Relaxed structures from a DFT study of Si on As's site at the As core of the 30° Shockley partial in AlAs (F-43m)

They can include metastable forms and reference structures, such as a clean host or a free molecule. Learned potentials proposed many of the starting structures, and made any amorphous part.

The defect in the dipole's cell (Al288As287Si, charge -1), relaxed in r2SCAN:
576
Lattice="21.4726 -19.6914 0.9582 20.3661 19.6914 -0.876 0 0 16.0645" pbc="T T T"
As 12.513 9.42 -0.377
Al 14.85 10.23 -0.254
Al 28.77 10.241 -0.314
As 17.218 6.143 -0.206
As 24.186 6.131 -0.176
Al 26.499 6.947 -0.232
Al 19.542 6.953 -0.174
As 19.515 9.411 -0.187
As 26.466 9.402 -0.235
Al 21.836 10.226 -0.182
As 14.878 12.694 -0.228
Al 17.211 13.511 -0.153
Al 24.153 13.505 -0.175
Al 24.256 3.675 -0.12
As 21.837 12.684 -0.146
As 17.276 15.97 -0.064
As 24.178 15.961 -0.099
Al 15.233 0.412 0.035
Al 22.066 0.399 0.028
Al 19.611 16.806 -0.041
As 13 -0.451 0.125
Al 26.907 -2.862 0.223
Al 12.995 -2.911 0.281
As 29.341 -6.951 0.383
As 31.692 -3.597 0.37
Al 10.747 -6.299 0.46
Al 31.671 -6.082 0.473
As 10.771 -3.902 0.474
As 8.403 -7.013 0.595
Al 6.116 -2.885 0.723
Al 34.047 -2.82 0.827
As 6.15 -0.419 0.854
Al 3.918 0.438 0.951
As 41.278 -0.422 1.064
Al 38.98 0.41 1.129
As 34.211 -0.376 1.225
As 4.236 2.885 1.208
Al 6.602 3.679 1.282
As 6.654 6.146 1.373
Al 34.545 3.749 1.476
As 34.586 6.198 1.512
As 32.237 3.021 1.634
Al 9.001 6.933 1.553
Al 11.346 10.266 1.608
Si 9.589 -0.602 1.749
As 11.452 2.823 1.662
As 13.712 6.146 1.707
Al 29.955 7.01 1.657
As 29.938 9.454 1.676
Al 13.757 3.684 1.781
Al 27.724 3.683 1.827
As 20.707 6.133 1.842
As 27.663 6.143 1.769
Al 23.024 6.947 1.832
Al 16.04 6.959 1.789
As 16.025 9.419 1.766
As 22.992 9.403 1.822
Al 18.353 10.232 1.82
Al 25.306 10.217 1.782
As 25.297 12.669 1.815
As 30.08 -0.43 1.919
As 18.457 2.862 1.891
As 25.42 2.858 1.893
Al 20.774 3.676 1.902
As 18.367 12.692 1.856
Al 20.691 13.512 1.873
Al 23.066 16.806 1.935
As 23.255 -0.421 2.038
Al 25.561 0.402 2.003
As 20.743 15.972 1.959
As 16.307 -0.413 2.102
Al 11.736 0.376 2.054
Al 18.605 0.408 2.054
As 18.759 -16.817 2.208
Al 21.076 -15.988 2.17
As 21.144 -13.526 2.247
As 21.078 -3.691 2.18
Al 16.428 -2.869 2.21
Al 23.395 -2.876 2.183
Al 16.527 -12.689 2.308
Al 23.469 -12.709 2.256
As 16.531 -10.234 2.332
As 23.491 -10.246 2.283
Al 18.844 -9.42 2.286
Al 25.819 -9.431 2.326
As 18.821 -6.963 2.268
As 25.811 -6.97 2.297
Al 21.137 -6.148 2.251
As 14.132 -3.701 2.307
As 28.098 -3.689 2.271
Al 30.421 -2.831 2.306
Al 32.213 0.668 2.301
Al 14.175 -6.157 2.35
Al 28.14 -6.147 2.366
Al 9.559 -2.942 2.391
As 30.496 -10.277 2.468
Al 11.894 -9.447 2.464
As 11.878 -7.004 2.495
As 32.84 -6.945 2.513
Al 7.237 -6.202 2.615
Al 35.184 -6.158 2.728
As 7.259 -3.769 2.673
Al 7.574 0.398 2.731
As 35.241 -3.697 2.815
Al 37.595 -2.886 2.91
As 2.843 -0.42 2.974
Al 0.555 0.418 3.032
As 37.818 -0.431 3.114
Al 35.517 0.373 3.214
As 7.805 2.834 3.281
As 35.665 2.855 3.444
Al 33.433 6.997 3.54
Al 10.177 3.585 3.589
As 10.182 6.076 3.591
As 12.513 9.419 3.64
Al 31.143 3.825 3.675
As 31.102 6.257 3.662
Al 12.509 6.94 3.691
Al 28.781 10.249 3.7
As 14.944 2.857 3.829
As 28.888 2.859 3.824
As 17.213 6.134 3.811
As 24.192 6.135 3.838
Al 19.538 6.949 3.844
Al 26.503 6.959 3.782
As 19.516 9.409 3.829
As 26.472 9.415 3.78
Al 14.847 10.235 3.763
Al 21.838 10.228 3.834
As 14.869 12.701 3.791
Al 24.167 13.513 3.838
As 21.948 2.858 3.919
Al 17.272 3.674 3.881
Al 24.256 3.678 3.894
As 21.848 12.689 3.87
Al 17.204 13.512 3.866
As 24.221 15.977 3.915
As 26.689 -0.422 4.046
Al 22.094 0.403 4.035
Al 28.993 0.381 3.963
As 17.259 15.972 3.961
Al 19.592 16.804 3.979
As 19.797 -0.419 4.055
Al 15.084 0.406 4.082
As 22.222 -16.811 4.172
Al 17.601 -15.995 4.23
Al 24.556 -15.985 4.181
As 17.606 -3.695 4.213
As 24.574 -3.696 4.213
Al 19.911 -2.874 4.18
Al 26.897 -2.869 4.247
As 12.765 -0.424 4.19
As 17.669 -13.529 4.3
As 24.628 -13.523 4.267
Al 19.984 -12.706 4.263
Al 26.963 -12.708 4.33
As 20.001 -10.244 4.291
As 26.996 -10.241 4.347
Al 22.322 -9.427 4.287
As 15.352 -6.973 4.341
As 22.306 -6.967 4.267
Al 17.659 -6.15 4.278
Al 24.63 -6.154 4.291
Al 12.946 -2.876 4.303
As 13.07 -10.254 4.441
Al 15.374 -9.426 4.352
As 29.345 -6.946 4.399
As 31.706 -3.588 4.382
Al 29.332 -9.424 4.451
Al 10.691 -6.14 4.489
Al 31.675 -6.077 4.487
As 10.64 -3.665 4.492
As 8.396 -6.994 4.608
Al 6.182 -2.891 4.712
Al 34.085 -2.851 4.829
As 6.429 -0.423 4.805
Al 4.103 0.411 4.945
Al 32.282 0.667 4.891
As 41.213 -0.423 5.094
Al 38.919 0.412 5.165
As 4.265 2.872 5.217
As 34.422 -0.443 5.259
Al 6.614 3.686 5.271
As 6.66 6.151 5.384
Al 34.569 3.754 5.477
As 34.594 6.201 5.53
Al 9.005 6.936 5.561
Al 11.346 10.268 5.623
As 11.392 2.787 5.698
As 32.28 2.999 5.654
As 13.693 6.119 5.727
Al 29.95 7.018 5.687
As 29.937 9.459 5.697
Al 13.734 3.649 5.804
Al 27.714 3.687 5.817
As 27.659 6.147 5.783
Al 16.027 6.943 5.804
Al 23.027 6.947 5.846
As 16.018 9.407 5.779
As 22.993 9.404 5.838
Al 18.348 10.224 5.834
Al 25.309 10.217 5.798
As 25.297 12.671 5.835
As 18.464 2.862 5.904
As 25.412 2.859 5.906
Al 20.78 3.677 5.918
As 20.71 6.134 5.857
As 18.367 12.685 5.868
Al 20.691 13.51 5.884
Al 23.068 16.81 5.935
As 30.277 -0.363 5.961
Al 18.626 0.407 6.04
Al 25.529 0.402 6.035
As 20.747 15.97 5.965
As 16.334 -0.421 6.058
As 23.233 -0.424 6.066
As 18.745 -16.816 6.226
Al 21.065 -15.986 6.188
As 21.076 -3.693 6.203
Al 16.436 -2.877 6.21
Al 23.391 -2.877 6.203
As 21.14 -13.524 6.264
Al 16.533 -12.686 6.324
Al 23.464 -12.701 6.273
As 23.492 -10.239 6.299
Al 18.845 -9.42 6.305
Al 25.822 -9.423 6.344
As 18.821 -6.963 6.29
As 25.82 -6.96 6.313
Al 21.137 -6.149 6.27
As 14.141 -3.715 6.284
As 28.123 -3.667 6.284
Al 30.451 -2.794 6.319
Al 11.664 0.384 6.26
As 16.533 -10.232 6.353
Al 11.896 -9.455 6.449
As 11.884 -7.012 6.442
Al 14.184 -6.169 6.351
Al 28.151 -6.132 6.382
As 30.497 -10.276 6.482
As 32.837 -6.943 6.53
Al 7.239 -6.211 6.638
Al 9.546 -3.016 6.622
As 7.234 -3.767 6.719
Al 35.18 -6.157 6.754
As 35.227 -3.695 6.858
Al 37.579 -2.878 6.938
As 2.867 -0.414 6.919
Al 7.364 0.432 6.945
Al 0.572 0.419 7.003
As 9.542 -0.608 7.249
As 37.767 -0.42 7.173
Al 35.467 0.433 7.303
As 7.777 2.857 7.303
As 35.664 2.891 7.473
Al 10.164 3.602 7.632
As 10.172 6.086 7.608
Al 33.428 7.003 7.555
Al 31.122 3.76 7.666
As 31.112 6.211 7.668
Al 12.505 6.94 7.708
As 12.512 9.418 7.655
Al 28.771 10.24 7.718
As 14.964 2.857 7.842
As 28.854 2.884 7.83
As 17.216 6.141 7.826
Al 26.499 6.948 7.801
As 19.515 9.41 7.846
As 26.467 9.404 7.797
Al 14.849 10.228 7.778
As 14.877 12.693 7.804
Al 29.028 0.435 7.914
As 21.947 2.856 7.939
Al 17.282 3.684 7.892
Al 24.257 3.676 7.913
As 24.187 6.132 7.856
Al 19.541 6.951 7.859
Al 21.836 10.225 7.85
As 21.837 12.683 7.887
Al 17.21 13.509 7.879
Al 24.152 13.502 7.855
As 24.173 15.96 7.932
As 26.728 -0.412 8.032
As 17.275 15.969 7.969
Al 19.609 16.806 7.991
As 19.763 -0.416 8.081
Al 15.236 0.413 8.07
Al 22.07 0.4 8.061
As 22.227 -16.811 8.18
Al 24.561 -15.986 8.185
As 17.591 -3.69 8.233
As 24.584 -3.691 8.227
Al 19.9 -2.872 8.198
As 12.992 -0.462 8.159
Al 17.607 -15.988 8.254
As 17.672 -13.525 8.319
As 24.629 -13.524 8.275
Al 19.986 -12.704 8.281
Al 26.965 -12.715 8.344
As 20.006 -10.243 8.308
Al 22.325 -9.425 8.305
As 22.312 -6.966 8.283
Al 17.65 -6.148 8.297
Al 24.635 -6.149 8.306
Al 13.016 -2.925 8.312
Al 26.908 -2.862 8.255
As 26.995 -10.246 8.363
Al 15.364 -9.424 8.369
As 15.339 -6.968 8.362
As 29.341 -6.95 8.415
As 31.692 -3.597 8.402
As 13.051 -10.234 8.458
Al 29.33 -9.428 8.467
Al 10.747 -6.306 8.496
Al 31.67 -6.082 8.506
As 10.778 -3.896 8.502
As 8.402 -7.011 8.625
Al 6.109 -2.899 8.741
Al 34.047 -2.82 8.859
As 6.153 -0.426 8.88
Al 3.913 0.441 8.989
As 41.275 -0.422 9.097
Al 38.977 0.41 9.161
As 4.237 2.886 9.241
As 34.21 -0.376 9.257
Al 6.601 3.681 9.307
As 6.654 6.146 9.408
Al 34.545 3.748 9.508
As 34.587 6.196 9.543
Al 9.001 6.932 9.586
Al 11.346 10.265 9.641
As 11.437 2.817 9.697
As 32.237 3.02 9.666
As 13.705 6.137 9.74
Al 29.956 7.01 9.689
As 29.939 9.455 9.709
As 9.596 -0.616 9.784
Al 13.76 3.675 9.816
As 27.664 6.144 9.802
Al 16.037 6.952 9.822
As 16.022 9.414 9.798
Al 25.31 10.221 9.815
As 25.302 12.677 9.847
As 18.457 2.861 9.923
As 25.421 2.859 9.925
Al 20.775 3.676 9.935
Al 27.724 3.683 9.86
As 20.708 6.134 9.874
Al 23.025 6.949 9.864
As 22.994 9.406 9.854
Al 18.35 10.229 9.852
As 18.366 12.689 9.889
Al 20.69 13.51 9.906
As 30.08 -0.43 9.951
Al 25.563 0.403 10.036
As 20.741 15.97 9.991
Al 23.063 16.805 9.969
As 16.305 -0.415 10.134
As 23.258 -0.421 10.07
Al 11.787 0.399 10.089
Al 18.607 0.408 10.086
As 18.758 -16.817 10.241
Al 21.074 -15.987 10.203
As 21.081 -3.692 10.213
Al 16.436 -2.872 10.242
Al 23.397 -2.875 10.215
As 21.143 -13.526 10.28
Al 16.528 -12.69 10.34
Al 23.467 -12.708 10.289
As 23.491 -10.246 10.316
Al 18.845 -9.421 10.318
As 18.823 -6.964 10.301
As 25.811 -6.969 10.33
Al 21.139 -6.149 10.283
As 14.14 -3.707 10.341
As 28.097 -3.689 10.304
Al 30.421 -2.831 10.339
Al 32.212 0.668 10.334
As 16.532 -10.235 10.364
Al 25.818 -9.43 10.36
Al 14.181 -6.164 10.383
Al 28.139 -6.147 10.399
Al 9.57 -3.016 10.433
As 30.495 -10.278 10.5
Al 11.896 -9.45 10.496
As 11.881 -7.004 10.528
As 32.839 -6.946 10.545
Al 7.245 -6.201 10.647
As 7.256 -3.752 10.703
Al 35.184 -6.159 10.76
As 35.24 -3.698 10.848
Al 7.498 0.41 10.774
Al 37.594 -2.886 10.942
As 2.838 -0.422 11.004
As 37.815 -0.431 11.146
Al 0.549 0.419 11.064
Al 35.515 0.373 11.247
As 7.819 2.823 11.302
As 35.664 2.855 11.477
Al 10.192 3.586 11.645
As 10.181 6.074 11.623
Al 33.434 6.994 11.571
Al 31.143 3.824 11.707
As 31.103 6.257 11.694
Al 12.51 6.938 11.727
As 12.512 9.416 11.673
Al 28.781 10.252 11.733
As 17.211 6.133 11.844
Al 26.504 6.961 11.814
As 26.473 9.417 11.813
Al 14.847 10.233 11.795
As 14.868 12.699 11.823
As 14.942 2.856 11.864
As 28.888 2.859 11.857
Al 17.273 3.673 11.914
Al 24.256 3.679 11.926
As 24.193 6.137 11.87
Al 19.537 6.949 11.876
As 19.516 9.409 11.861
Al 21.838 10.228 11.867
As 21.849 12.689 11.902
Al 17.203 13.511 11.899
Al 24.168 13.512 11.873
As 24.22 15.975 11.947
Al 28.993 0.382 11.996
As 21.949 2.859 11.951
As 17.258 15.971 11.993
Al 19.59 16.803 12.011
As 19.798 -0.419 12.085
As 26.689 -0.421 12.078
Al 15.077 0.405 12.11
Al 22.095 0.403 12.066
As 22.222 -16.811 12.204
Al 24.555 -15.985 12.215
As 17.607 -3.696 12.247
As 24.575 -3.696 12.246
Al 19.912 -2.874 12.212
As 12.744 -0.425 12.226
Al 17.6 -15.995 12.263
As 17.668 -13.529 12.333
As 24.627 -13.523 12.299
Al 19.983 -12.706 12.296
As 20.001 -10.244 12.324
Al 22.321 -9.427 12.321
As 22.306 -6.967 12.3
Al 17.661 -6.151 12.311
Al 24.63 -6.153 12.324
Al 12.952 -2.88 12.334
Al 26.897 -2.869 12.279
Al 26.963 -12.711 12.365
As 26.996 -10.243 12.38
Al 15.375 -9.427 12.384
As 15.354 -6.975 12.375
As 29.345 -6.947 12.431
As 31.706 -3.589 12.414
As 13.071 -10.257 12.471
Al 29.332 -9.425 12.484
Al 10.692 -6.141 12.522
Al 31.675 -6.078 12.52
As 10.643 -3.657 12.538
As 8.396 -6.989 12.643
Al 6.179 -2.893 12.761
As 6.425 -0.428 12.849
Al 34.085 -2.851 12.862
Al 32.282 0.667 12.924
Al 4.094 0.411 12.975
As 41.209 -0.423 13.124
Al 38.915 0.413 13.196
As 4.266 2.87 13.248
As 34.421 -0.443 13.292
Al 6.62 3.668 13.315
As 6.664 6.138 13.412
Al 34.568 3.754 13.509
As 34.594 6.202 13.562
Al 9.006 6.933 13.598
As 11.396 2.784 13.738
As 32.28 2.998 13.686
Al 29.949 7.019 13.719
As 29.937 9.46 13.728
Al 11.346 10.267 13.656
Al 13.734 3.65 13.844
Al 27.714 3.687 13.849
As 13.694 6.119 13.761
As 27.659 6.147 13.815
Al 16.028 6.944 13.838
As 16.019 9.407 13.812
Al 25.31 10.22 13.832
As 18.464 2.862 13.937
As 25.412 2.859 13.938
Al 20.779 3.677 13.949
As 20.711 6.134 13.889
Al 23.027 6.948 13.878
As 22.994 9.405 13.87
Al 18.348 10.225 13.867
As 18.367 12.685 13.9
As 25.299 12.674 13.869
Al 20.692 13.51 13.917
As 30.276 -0.364 13.994
As 20.747 15.97 13.996
Al 23.069 16.81 13.972
As 16.331 -0.42 14.083
As 23.232 -0.424 14.098
Al 18.623 0.407 14.067
Al 25.528 0.402 14.067
Al 21.064 -15.986 14.221
As 21.075 -3.692 14.236
Al 16.431 -2.876 14.241
Al 23.391 -2.877 14.235
As 18.744 -16.816 14.258
As 21.139 -13.524 14.296
Al 23.463 -12.701 14.306
As 23.492 -10.239 14.331
Al 18.845 -9.419 14.338
As 18.82 -6.962 14.324
As 25.82 -6.96 14.345
Al 21.136 -6.149 14.303
As 14.136 -3.711 14.321
As 28.123 -3.667 14.316
Al 11.627 0.372 14.314
Al 16.533 -12.686 14.356
As 16.532 -10.231 14.387
Al 25.822 -9.424 14.377
Al 14.182 -6.166 14.382
Al 28.151 -6.132 14.414
Al 30.451 -2.794 14.351
As 30.497 -10.278 14.514
Al 11.896 -9.456 14.477
As 11.885 -7.015 14.472
As 32.837 -6.944 14.562
Al 7.242 -6.202 14.678
Al 9.546 -2.972 14.678
Al 35.18 -6.157 14.786
As 7.24 -3.759 14.761
As 35.227 -3.696 14.89
As 2.862 -0.414 14.948
Al 37.579 -2.878 14.971
Al 0.57 0.419 15.031
Al 7.396 0.416 14.994
As 37.767 -0.42 15.206
As 9.555 -0.596 15.326
Al 35.467 0.434 15.336
As 7.783 2.852 15.342
As 35.664 2.892 15.505
As 10.174 6.086 15.641
Al 33.427 7.005 15.587
Al 10.171 3.6 15.678
Al 31.121 3.761 15.698
As 31.112 6.211 15.7
Al 12.506 6.943 15.743
Al 29.028 0.435 15.946
As 14.967 2.86 15.876
As 28.854 2.884 15.862
Al 17.282 3.686 15.925
As 21.946 2.856 15.971
As 19.759 -0.415 16.111
As 26.727 -0.412 16.065
As 22.228 -16.811 16.21
Al 24.563 -15.988 16.22
Al 19.896 -2.871 16.23
Al 17.607 -15.988 16.287
As 24.631 -13.525 16.306
Al 19.986 -12.704 16.314
As 20.005 -10.243 16.341
Al 22.325 -9.425 16.338
As 22.311 -6.965 16.316
Al 17.647 -6.146 16.329
Al 24.635 -6.149 16.338
As 17.586 -3.688 16.265
As 24.583 -3.691 16.259
As 17.671 -13.524 16.352
Al 26.968 -12.72 16.374
As 26.997 -10.25 16.393
Al 15.362 -9.42 16.402
As 15.335 -6.964 16.394
As 13.049 -10.232 16.49
Al 29.331 -9.429 16.499
